an extra Ru atom in amorphous TeO2 (charge +4, mean over cells' lowest sites) was studied in r2SCAN (remark: this method missed its lab check; a learned potential made the glass), where its distance from Ru to its nearest atom equals 1.95 Å.

Ru_i at the core of the undissociated screw dislocation in Si (Fd-3m, cubic) (Burgers vector 1/2⟨110⟩, line along ⟨110⟩, core structure: glide set, reconstructed with a double period, one defect per 15.4 Å of line) was studied in r2SCAN, where its distance from Ru to its nearest atom (in the bulk, charge 0) equals 2.44 Å, its Löwdin charge of Ru (in the bulk, charge 0) equals 0.22 e, its Hirshfeld moment of Ru (in the bulk, charge 0) equals 0.96 μB and its relaxation volume (in the bulk, charge 0) equals 2.2 Å³.